{"compound": "Al3BP3As", "space_group": "No. 25", "method": "optB86b-vdW", "remark": "doubtful", "directionally averaged hole effective mass (harmonic mean) [m0]": 0.471}